Computed values

We ran rMS-RPBEl on Mn substituting for Ti in L12 TiIr3 (Pm-3m) (1 in 8) and found that its DOS near EF (about ±0.4 eV) is 0.734 states/eV per atom, its spin polarization near the Fermi level is 9.49 %, its net spin magnetic moment per cell is 2 μ_B and its largest single-site spin moment (m_max) is 3.001 μ_B.
When a Pt-for-Au substitution (next to 4 In and 4 Sb) in trigonal BiIn₃Au₃Sb₂ (P3m1, #156) (1 in 12) is calculated with HISS (remark: doubtful), the DOS near EF (about ±0.4 eV) is 0.345 states/eV per atom.
We ran DFT-LDA on tetragonal AgRhCa₂N (P4/mmm, #123) and found that its DOS near EF (about ±0.4 eV) is 0.379 states/eV per atom.
We ran DFT (PBEsol) on a Pb-for-Ag substitution in tetragonal MnCu₂AgSe₄ (I-42m, #121) (1 in 4) and found that its DOS near EF (about ±0.4 eV) is 0.484 states/eV per atom, its spin polarization near the Fermi level is 49.09 %, its net spin magnetic moment per cell is 9.652 μ_B and its largest single-site spin moment (m_max) is 3.006 μ_B.
We ran r2SCAN-L on a Ta-for-Sc substitution in rhombohedral InZnPd₄Sc₂ (R-3m, #166) (1 in 8) and found that its DOS near EF (about ±0.4 eV) is 0.555 states/eV per atom.
When Co2PtNi (I4/mmm) is calculated with r2SCAN meta-GGA, the DOS near EF (about ±0.4 eV) is 0.806 states/eV per atom, the spin polarization near the Fermi level is -65.45 % and the largest single-site spin moment (m_max) is 2.083 μ_B.
We ran r2SCAN+rVV10 on a neutral Ti vacancy (site 2 of 4) in Ti7CuAl6 (P2/m) (28-atom cell) and found that its DOS near EF (about ±0.4 eV) is 0.855 states/eV per atom.
We ran HSE06 hybrid DFT on an Ag-for-Pd substitution (site 1 of 3) in tetragonal Pd₄La₂As₃P (P-4m2, #115) (1 in 16) and found that its DOS near EF (about ±0.4 eV) is 0.268 states/eV per atom.
We ran DFT (PBEsol) on a neutral Zn self-interstitial in hexagonal ZnCuAgY₃Mg₃ (P-6, #174) (27-atom cell) (remark: doubtful: a label or description may not fit the structure that was computed) and found that its DOS near EF (about ±0.4 eV) is 0.740 states/eV per atom.
When LiInMn4Rh6 (I4/mmm) is calculated with DFT (PBEsol), the DOS near EF (about ±0.4 eV) is 0.813 states/eV per atom, the spin polarization near the Fermi level is 65.55 %, the largest single-site spin moment (m_max) is 3.159 μ_B and the enthalpy of mixing ΔH_mix from the P4/mmm end members InMn₂Rh₃ and LiMn₂Rh₃ is -24.49 meV/atom.
We ran vdW-DF on rhombohedral Ti₅Nb₃C₈ (R3m, #160) and found that its DOS near EF (about ±0.4 eV) is 0.278 states/eV per atom.
When a Bi-for-Sb substitution in hexagonal FeZr₅Sb₃ (P6₃/mcm, #193) (1 in 12) is calculated with DFT (PBEsol), the DOS near EF (about ±0.4 eV) is 0.730 states/eV per atom and the spin polarization near the Fermi level is -4.92 %.
We ran HSE06 hybrid DFT on a neutral Ir vacancy in LaIrIn4 (Pmma) (24-atom cell) (remark: doubtful: the average over energy may be far from the value at the Fermi level itself, and can even change the other way) and found that its DOS near EF (about ±0.4 eV) is 0.325 states/eV per atom.
When S substituting for P in Pd5ZnP (P4/mmm) (1 in 4) is calculated with r2SCAN meta-GGA, the DOS near EF (about ±0.4 eV) is 0.356 states/eV per atom.
We ran vdW-DF3-opt2 on orthorhombic Ag₂Ca₄CN (Amm2, #38) and found that its DOS near EF (about ±0.4 eV) is 0.407 states/eV per atom.
When monoclinic Sn₆Mg₅Ca (C2/m, #12) is calculated with rev-vdW-DF2, the DOS near EF (about ±0.4 eV) is 0.415 states/eV per atom.